compound; symmetry; case; method; remark; result; lab value
NiAs-type magnesium telluride; -; -; HSE06; -; calculated band gap 1.50 eV; MgTe (phase not stated): band gap = 3.49 eV
tetragonal AgPdYGe₂; I4̄m2; -; r2SCAN; -; "density 7.930 g/cm³; mean distance to the nearest neighbour 2.624 Å; lattice constant a 4.186 Å; lattice constant c 10.72 Å; mean distance from the Ag site to its 4 nearest neighbours 2.563 Å"; -
rhombohedral elemental manganese (Mn); R3̄m; -; PBEsol; without LO-TO splitting; highest zone-center phonon frequency 294 cm⁻¹; -
trigonal KGeO₆I; P312; +1.2% uniaxial strain along [1-100]; optB88-vdW; -; "energy relative to the unstrained cell 0.851 meV/atom; uniaxial stress, positive in tension 1.450 GPa"; -
orthorhombic gallium sesquioxide (Ga₂O₃); Pnma; on the lattice of Sc2O3; HSE06; doubtful: the cells may differ in a second way, such as a distortion that only some of them made, so their differences needn't come from the stated change; calculated band gap 2.65 eV; unstrained Ga2O3 (β, monoclinic): band gap = 4.8 eV (approximate)
trigonal Zn₃Cd₂BeTe₆; P3m1; -; HSE06; without LO-TO splitting; highest zone-center phonon frequency 473 cm⁻¹; -
hexagonal Ag₃Pd₂La; P6/mmm; -; r²SCAN+rVV10; -; formation energy -0.41 eV per atom; -
TaVSn2; I4mm; at 1 GPa; PBEsol; -; "density of states within about 0.2 eV of the Fermi level 0.840 states/eV per atom; mean Fermi velocity 3.169 10⁵ m/s"; -
orthorhombic tungstia; Pbcn; at 6 GPa; PBEsol; -; lowest optical phonon at the zone centre (negative if imaginary) -72.02 cm⁻¹; -
In3AlAs3N; R3m; -; GFN1-xTB (tight binding); -; volume 22.4 Å³ per atom; -
MnRhPtIn; F-43m; -; HSE06; -; "density of states within about 0.2 eV of the Fermi level 0.214 states/eV per atom; spin polarisation near the Fermi level 54.59 %; largest spin moment on one atom 4.368 μB"; -
tetragonal Zn₂PtBaSi; I4mm; on the lattice of BaPtZn2Ge; r2SCAN; -; "mean distance to the nearest neighbour 2.701 Å; mean distance from the Si site to its 5 nearest neighbours 2.585 Å"; -
RhAl3S6; R-3; -; LDA; -; mean electron effective mass 0.64 electron masses; -
YWN3; R3c; -; PBEsol; -; static dielectric constant 74.7; -
trigonal In₂Ca₂S₅; P3̄m1; +1.6% biaxial strain in the (0001) plane, other dimensions held; r²SCAN+D3(BJ); -; "energy relative to the unstrained cell 4.596 meV/atom; mean in-plane stress, positive in tension 1.790 GPa"; -
tetragonal SnRh₂Y; I4/mmm; +3% shear strain between [110] and [001]; PBEsol; -; "density of states within about 0.2 eV of the Fermi level 0.378 states/eV per atom; mean Fermi velocity 5.527 10⁵ m/s; energy relative to the unstrained cell 3.521 meV/atom; shear stress 2.111 GPa"; -
orthorhombic CoMn; Pmma; +1% biaxial strain in the (001) plane; r2SCAN; -; volume 10.2 Å³ per atom; -
monoclinic CuAcF₆; C2/m; -; PBEsol; -; volume 12.5 Å³ per atom; -
ZrTi2O; Cmmm; -; OFR2; -; "density of states within about 0.2 eV of the Fermi level 0.609 states/eV per atom; mean Fermi velocity 2.959 10⁵ m/s"; -
γ-trisilicon tetranitride; Fd3̄m; -; HSE06; -; calculated smallest direct gap 4.827 eV; band gap = 5.05 eV (γ, spinel, direct)
tetragonal Rb₂PoBr₆; I4/m; -; optB86b-vdW; -; volume 35.3 Å³ per atom; -
4H-germanium; -; -; PBEsol; -; lowest optical phonon at the zone centre (negative if imaginary) 46.83 cm⁻¹; -
tetragonal gadolinium orthovanadate (GdVO₄); P4/nbm; -3% uniaxial strain along [110]; HSE06; -; "largest spin moment on one atom 6.952 μB; energy relative to the unstrained cell 5.189 meV/atom; uniaxial stress, positive in tension -4.622 GPa"; -
tetragonal In₂SSe₂; I4₁md; -; PBEsol; -; formation energy -0.47 eV per atom; -